ZrTi2SnS8 (space group C2/m); GFN1-xTB (tight binding); θ_D from elastic constants: 274.4 K
FeGe₂C₆P₆ (space group #162); rVV10; θ_D from elastic constants: 261.2 K
FePdNi (space group #107); MACE-MPA-0 (machine-learned potential); θ_D from elastic constants: 382.0 K
Nb₂Ge (space group #139); r²SCAN; θ_D from elastic constants: 421.3 K
Ta₃Pd (space group #63); GGA-PBEsol; θ_D from elastic constants: 270.6 K
Ta₂GaC (space group #166); r²SCAN; θ_D from elastic constants: 302.7 K
Sc₂TiIn (space group #123); HSE; θ_D from elastic constants: 348.6 K
LaZrNbO6 (space group P-31c), on the lattice of LaTiNbO6; GGA-PBEsol; θ_D from elastic constants: 419.9 K
Ba₂Pd₃P₃ (space group #71); GGA-PBEsol; θ_D from elastic constants: 302.6 K
La₄RuZn₃ (space group #25); GGA-PBEsol; θ_D from elastic constants: 120.2 K
sodium hydrogen difluoride (space group #166); DFT-LDA; θ_D from elastic constants: 310.6 K
ZrNiSi₃ (space group #65); HSE; θ_D from elastic constants: 602.0 K
Pt₃AgCu₂Al₂ (space group #47); GGA-PBEsol; θ_D from elastic constants: 338.6 K
Rb2K2MgP2 (space group R-3m); r²SCAN; θ_D from elastic constants: 183.3 K
SrNi₃B (space group #74); GGA-PBEsol; θ_D from elastic constants: 390.3 K
zinc metastannate (space group #155); DFT-LDA; θ_D from elastic constants: 452.3 K
Sc₂TeS (space group #123); r²SCAN; θ_D from elastic constants: 341.6 K
Ga4Al3Sb2As5 (space group Imm2); PET-OMAD-S (machine-learned potential); θ_D from elastic constants: 304.6 K
NbNi₃ (space group #59); GGA-PBEsol; θ_D from elastic constants: 447.1 K
kesterite-type copper zinc silicon sulfide; HSE; θ_D from elastic constants: 381.6 K
SiGe₂ (space group #20); GFN1-xTB (tight binding); θ_D from elastic constants: 348.3 K
Ti₂MoAl (space group #123); GGA-PBEsol; θ_D from elastic constants: 437.6 K
K₂HgTiSe₄ (space group #121); r²SCAN; θ_D from elastic constants: 187.4 K
Zr2CoAs2 (space group P63/mmc); r²SCAN; θ_D from elastic constants: 407.9 K
Cs₂KInF₄ (space group #8); GGA-PBEsol; θ_D from elastic constants: 142.1 K
Al₅As₄Bi (space group #82); GGA-PBEsol; θ_D from elastic constants: 324.7 K
Mg4La4BiAs3O2 (space group Amm2), on the lattice of Mg4La4BiSb3O2; r²SCAN; θ_D from elastic constants: 295.2 K
hexagonal diamond tin (space group #194); GGA-PBEsol; θ_D from elastic constants: 203.5 K [measured: Sn (I41/amd): Debye temperature 200 K (calorimetric, limit T to 0 K)]
LiIrS₂ (space group #164); HISS; θ_D from elastic constants: 348.0 K
CaNiSi₂ (space group #63); HSE; θ_D from elastic constants: 505.2 K
antimony sulfide (space group #11); GGA-PBEsol; θ_D from elastic constants: 213.7 K [measured: Sb2S3 (orthorhombic, Pnma): Debye temperature 310 K]
CdHgZnS₃ (space group #156); GGA-PBEsol; θ_D from elastic constants: 220.2 K